Computed values

Crystal & Space group & Case & Functional & Remark & Result \\
\hline
B20 RhSn & - & after r2SCAN structural relaxation & HSE06 & - & ρ₀λ figure of merit in the constant-mean-free-path approximation 51.5 ×10⁻¹⁶ Ω m² \\
α-cristobalite SiO2(101) with 4.9 single silanols per nm² & - & reaction O-AlCl2* + NH3 → O-AlCl(NH2)* + HCl (co-reactant's ligand exchange; following O-H* + AlCl3 → O-AlCl2* + HCl; the grafted Al is bonded to one O and one OH of the surface), 1.63 nm² cell & r2SCAN+rVV10 & - & Al-N internuclear distance across the new bond in the optimized product structure 1.82 Å; H-O internuclear distance across the new bond in the optimized product structure 1.01 Å \\
Ca-Mg-Pt compound Ca2MgPt2 & Immm, No. 71 & r2SCAN-relaxed structure, a < b < c & r2SCAN + Boltzmann transport with a constant mean free path & not checked against measurements & orbital magnetoresistance with the field perpendicular to the current (three-axis average, field × mean free path = 100 T nm) 1.1 %; orbital magnetoresistance with the field perpendicular to the current (three-axis average, field × mean free path = 1000 T nm) 31 %; longitudinal orbital MR ratio [ρ(B) − ρ(0)]/ρ(0) at Bℓ = 100 T nm, three-axis mean 0.50 %; longitudinal orbital MR ratio [ρ(B) − ρ(0)]/ρ(0) at Bℓ = 1000 T nm, three-axis mean 11 % \\
dissociative attachment process e + AsOF → F + AsO⁻ in the gas phase & - & - & ωB97M-V//ωB97X-D3(BJ) & not checked against measurements & thermochemical threshold at 0 K 3.56 eV \\
amorphous WO3 with 4.1 OH per nm² (a model of tungsten's native oxide) & - & reaction [C4H10O3P]* + Ru(tmm)(CO)3 → [C4H10O3P]Ru(tmm)(CO)2* + CO (Ru(tmm)(CO)3 = tricarbonyl(trimethylenemethane)ruthenium) at a full inhibitor layer of butylphosphonic acid (bound by BuPO3H2 + OH* → PC4H10O3* + H2O; 1.4 per nm²), less one molecule per cell,, 1.46 nm² cell & optB88-vdW//r2SCAN+rVV10 & not checked against measurements; an unconfirmed saddle; one patch of a glass that a learned potential made & E_TS relative to the separated reactants 1.27 eV; E_TS − E_IS, with the adsorbed state as initial state (IS) 2.18 eV \\
amorphous Y2Si2O7 & - & reaction Y-O + H2O → Y-OH + H-O of one molecule with one Y-O bond, at one 2.26 Å bond picked for a low product, with the attacked Y bonded to 8 O, and the leaving O to 1 Si and 2 Y at angles of 98° and 141° to the bond, in the product & r2SCAN+rVV10 & a learned potential made the glass; other bonds change too; the attacked bond doesn't fully break & Bader charge on Y at the site of attack 2.32 e; Bader charge on the leaving O atom -1.51 e; q_Bader(O of the molecule) -1.37 e; atoms-in-molecules (AIM) net charge of the transferred hydrogen 0.68 e \\
amorphous indium gallium zinc oxide with an atomic ratio of In:Ga:Zn = 5:1:6 & - & O atom (bonded to 2 In and 2 Zn; 3.14 Å from the defect) at an O vacancy (charge 0; the missing O was bonded to 1 In and 3 Zn; nearest metals In at 1.5 Å, Zn at 1.8 Å, Zn at 1.9 Å, Zn at 2.6 Å and Zn at 3.0 Å) & r2SCAN & not checked against measurements; a learned potential made the glass; with the core hole its sign may differ & O 1s binding energy shift without final-state effects, relative to the O average in the defect-free film 0.13 eV; O 1s binding energy shift in the initial-state approximation, relative to the same atom without the defect -0.31 eV \\
an O vacancy in amorphous In-Ga-Zn oxide (In:Ga:Zn = 1:2:1) & - & 171-atom sample no. 7 & r2SCAN + transition-state theory & a learned potential made the glass; not checked against measurements & trap-limited defect diffusivity at 100 °C as log10(D in cm²/s), E_F at the CBM, trapping in charge state 0 -25.3; trap-limited defect diffusivity at 200 °C as log10(D in cm²/s), E_F at the CBM, trapping in charge state 0 -20.3; trap-limited defect diffusivity at 300 °C as log10(D in cm²/s), E_F at the CBM, trapping in charge state 0 -17.0; trap-limited defect diffusivity at 400 °C as log10(D in cm²/s), E_F at the CBM, trapping in charge state 0 -14.8 \\
amorphous indium gallium zinc oxide with an atomic ratio of In:Ga:Zn = 3:1:1 & - & O atom (bonded to 3 In and 1 Ga at 1.85 to 2.30 Å), undefected host, quenched structure no. 2 & r2SCAN & such values missed their lab check; a learned potential made the glass & NQCC C_Q for ¹⁷O 3.24 MHz; asymmetry parameter of the nuclear quadrupole interaction 0.07 \\
fragmentation pathway [TiI3]⁺ → TiI2 + [I]⁺ (gas phase) & - & - & ωB97M-V//ωB97X-D3(BJ) & not checked against measurements; includes a large, rough spin-orbit shift; unsure, as CCSD(T) disagrees & 0 K dissociation energy 4.31 eV \\
amorphous oxide of Ga and Zn in the atomic ratio 1:5 & - & Zn atom (neighbours O at 1.93, 1.98, 2.02 and 2.07 Å; nearest metal Zn at 2.77 Å; 5.26 Å from the defect) at an O vacancy (charge +1; the missing O was bonded to 4 Zn; nearest metals Zn at 1.7 Å, Zn at 1.9 Å, Zn at 2.1 Å, Zn at 2.5 Å and Zn at 3.4 Å) & r2SCAN & a learned potential made the glass; this form is never the stable one in HSE06 & N_s↑ − N_s↓ in the atom's PAW sphere 0.001 electrons; p spin population ρ_p inside the atom's PAW sphere 0.002 electrons; d spin density integrated over the atom's PAW sphere 0.002 electrons \\
dissociative electron attachment to gas-phase PbOF yielding F⁻ and PbO & - & - & B2GP-PLYP-D3(BJ)//ωB97X-D3(BJ) & not checked against measurements & thermochemical threshold at 0 K -0.85 eV \\
cyclo[C(C(CH)(CH3))CHCHC(CH3)(O)CHCH]_ad + O_ad → cyclo[C(C(CH)(CH3))CCHC(CH3)(O)CHCH]_ad + OH_ad on the (10-11) surface of Ru & - & - & RPBE//rev-vdW-DF2 & - & reaction barrier referenced to the separately adsorbed reactants 1.63 eV \\
AlN(10-10), outermost Al atoms each bonded to one NH2, outermost N atoms each bonded to one H & - & reaction N-H* + SiH(NMe2)3 → N-SiH(NMe2)2* + HNMe2 (first ligand exchange), surface cell area 0.93 nm² & r2SCAN+rVV10 & this method missed its lab check on barriers; other bonds change too & surface reaction barrier from the adsorbed reactant, E_act 1.31 eV; E_TS relative to separated reactants 0.59 eV; reverse barrier from the adsorbed products 1.35 eV; overall barrier height, largest energy difference between any state and a later, higher one, counting desorption 1.31 eV \\
(0001) slab in vacuum with 6 cation layers cleaved from bulk wurtzite GaN (space group P6_3mc) & - & 2×2 lateral cell of 35 Å², positive face decorated with OH⁻ and negative face with H⁺, 3 per face per cell & r2SCAN+rVV10 & not checked against measurements; sensitive to the arrangement of H; the k-mesh can miss a band edge & electron affinity from the bulk CBM at the positive polar surface 4.70 eV; electron affinity E_vac − E_C (bulk E_C, surface with negative bound polarization charge) 1.99 eV \\
amorphous indium gallium zinc oxide with an atomic ratio of In:Ga:Zn = 1:3:6 & - & Ga atom (bonded to 4 O; 3.76 Å from the defect) at an O vacancy (charge +2; the missing O was bonded to 1 Ga and 3 Zn; nearest metals Zn at 2.1 Å, Zn at 2.4 Å, Ga at 2.5 Å, Ga at 2.9 Å and Zn at 3.2 Å) & r2SCAN & such values missed their lab check; a learned potential made the glass; the structure isn't a minimum in HSE06; includes a lasting rearrangement of the glass; the sign means little, as η is near 1 & ⁷¹Ga quadrupole coupling C_Q (eQV_zz/h) 19.7 MHz; asymmetry parameter of the nuclear quadrupole interaction 0.93 \\
4H-SiC & - & Be-for-C substitution (BeC), quasi-cubic (k) C site, total magnetic moment 0 μB for q = +2 and 1 μB for q = +1, metastable configuration for q = +1 & HISS & it has rearranged away from the named sites; one charge is never the lowest (negative U) & generalised configuration coordinate offset ΔQ between the +2 and +1 charge states 1.56 amu^½ Å; maximum atomic displacement between charge states +2 and +1 0.16 Å \\
vacancy-compensated Ba-doped Pca2₁ ZrO2, Ba on 3.12% of cation sites and vacancies on 1.56% of O sites & - & lattice-matched to the polar phase's (001) plane under -3% biaxial strain, own minimum-energy orientation, cation disorder from a single Zr31BaO63 SQS & r2SCAN+rVV10 & - & mean Ba charge state from Bader partitioning, positive for electron loss 1.53 e; mean Zr charge state from Bader partitioning, positive for electron loss 2.68 e; mean O charge state from Bader partitioning, positive for electron loss -1.34 e \\
CF3COOH adsorbed on bare Rh(111) & - & coverage 1.01 per nm², intact & rev-vdW-DF2 & the same calculation in r2SCAN+rVV10 missed its lab check & adsorption energy E_ads (negative = exothermic) -0.75 eV \\
H-covered GaN(0001)-(2×2) surface with N adatoms & - & neutral S atom on N's site, surface cell area 1.05 nm² & r2SCAN+rVV10 & this method missed its lab check; may include the trapping of the dopant's carrier; the polar slab has an unscreened field & energy change on moving the atom from the sixth to the fourth layer -0.40 eV \\
clean (-111) face of HfO2 in the monoclinic phase & - & surface Hf atom (bonded to 5 O, and to 2 F of the adsorbate; 1.3 Å below the adsorbate-free surface's top heavy atom) beside reacted ClF3 (split into ClF (on O) and 2 × F (on Hf)), surface concentration Γ = 0.76 nm⁻² & HSE06 ΔSCF on r2SCAN+rVV10 geometries & its lab check passed, but had no case like this; its calibration, in a metal, may not carry over; other products may be lower; less sure for a transition metal in a compound & E_B(Hf 4f7/2) (adsorbate-free surface E_vac = 0, calibrated to one experimental line) 21.84 eV \\
OH⁻-induced Si–O scission of Si(NH2)(OH)2-OSiH3 (SiON cluster model) in water & - & explicit solvation by 3 further H2O, 1 mol dm⁻³ etchant, by an associative mechanism & PBE0-D3(BJ)/SMD//B3LYP-D4 & this method missed its lab check & Gibbs free energy of activation ΔG‡ at 25 °C for the greatest climb from the reactants or any previously reached minimum 48.7 kJ mol⁻¹; common logarithm of the transition-state theory (TST) rate per bond per second in 1 molar etchant at 25 °C 4.3 \\
B at the W(001)/TiN(001) coincidence interface & - & 0.80 nm² of interface per solute atom, surface cell ratio 8:9, relative rotation 45°, residual TiN strain -0.2% / -0.2% & r2SCAN & not checked against measurements; an idealized interface, with no sites tried inside the TiN & ΔE_seg for the lowest-energy segregation site, bulk W interstitial reference (negative = attractive) -4.18 eV \\
the aqueous equilibrium [Pt(OH)6]²⁻ + Cl⁻ + H⁺ ⇌ [PtCl(OH)5]²⁻ + H2O & - & - & ωB97M-V/SMD//B3LYP-D4 with no outer waters and a literature proton hydration energy & not checked against measurements, and ωB97M-V/SMD's mean absolute error on binding constants is 8.1 log units & logarithm of the equilibrium constant (log_10 K) at 25 °C 14.3; ΔG° of reaction at 25 °C -81.8 kJ mol⁻¹ \\
diamond cubic Si & - & substitutional Ce (CeSi) & r2SCAN with HSE06 band edges & a further charge may be stable; not checked against measurements & maximum stable charge state 1 e; minimum stable charge state -1 e \\
zinc-blende ZnTe & - & pair made of a N-for-Te substitution and a H interstitial (N_Te–H_i), charge 0, C3v symmetry, local vibrational mode: the 5th highest of 5, mostly of atoms other than the defect's H and N, in a phonon gap & r2SCAN & - & largest single-atom fractional contribution to the mode kinetic energy among the 3 Zn neighbors 2.00 Å away from the N of the defect 0.15; squared amplitude of the normalized mass-weighted eigenvector on a Zn atom 2.00 Å from the defect N, 2nd largest of 3 such values 0.14; squared amplitude of the normalised mass-weighted eigenvector on a Zn atom 2.00 Å from the defect N, 3rd largest of 3 such values 0.14; fraction of the mode's kinetic energy on a nearby Te atom (largest contribution among 3 such atoms) 0.10; normalized kinetic energy distribution (KED) weight of the Te atom contributing 2nd most to the mode out of 3 nearby 0.10; modal KE fraction (nearby Te, 3rd highest value of 3) 0.10 \\
ZB GaAs & - & C-for-Ga substitution (CGa), charge state +1 & r2SCAN + T-matrix & not checked against measurements; the defect's scattering is probably a little low; a weak resonance can come from the cell's size & frequency of resonant phonon scattering 3.6 THz \\
Ga0.75Sc0.25N (wurtzite), La content 16.7% of cation sites & - & σ = 0, Ga28Sc12La8N48 SQS (one configuration), homogeneous P reversal, wurtzite → h-BN-like → inverted wurtzite & PBEsol & not checked against measurements & ΔE_sw (switching barrier) 189.7 meV per formula unit; relative energy of the reversed state (initial state = 0, dopants not redistributed) -8.4 meV per formula unit; ferroelectric polarization P_s along c, half of the total reversal 2P_s 104.4 μC cm⁻² \\
pair of neutral He and Cu atoms in vacuum & - & lowest state found, referenced to the free atoms & scalar-relativistic CCSD(T) & not checked against measurements & interaction energy at a separation of 0.25 Å 773.8 eV; interaction energy at a separation of 0.3 Å 497.5 eV; interaction energy at a separation of 0.35 Å 333.0 eV; interaction energy at a separation of 0.4 Å 231.4 eV; interaction energy at a separation of 0.45 Å 166.2 eV; interaction energy at a separation of 0.5 Å 122.6 eV \\
amorphous InGaZnO4 & - & In atom (neighbours O at 2.07, 2.12, 2.15 and 2.28 Å; H at 1.89 Å; nearest metal Ga at 3.14 Å; 1.89 Å from the defect) at interstitial H (charge -1; as H on metal; nearest metals In at 1.9 Å, In at 2.0 Å, Ga at 3.2 Å, Ga at 3.3 Å and Ga at 3.4 Å) & r2SCAN ΔSCF & not checked against measurements; a learned potential made the glass; usually not the lowest form at this charge; includes a lasting rearrangement of the glass; without the cell's charged background, about 0.2 eV higher per unit of positive charge & In 3d binding energy relative to the average for indium in the defect-free film 0.24 eV \\
dissociative attachment process e + Ga(GeH3)Cl2 → Cl + Ga(GeH3)Cl⁻ in the gas phase & - & - & ωB97M-V//ωB97X-D3(BJ) & not checked against measurements & thermochemical threshold at 0 K 1.89 eV \\
tetragonal ZrO2 & - & P-for-O substitution (PO), growth conditions chosen to minimise the dopant's formation energy, chemical potentials of -0.14 eV (P) and -4.09 eV (O) referenced to the elements & r2SCAN with HSE06 band edges & not checked against measurements & formation energy at the VBM for charge state +4 -9.18 eV; formation energy at the VBM for charge state +3 -5.73 eV; formation energy at the VBM for charge state +2 -2.04 eV; formation energy at the VBM for charge state +1 0.72 eV; formation energy at the VBM for charge state 0 5.03 eV; formation energy at the VBM for charge state -1 8.02 eV \\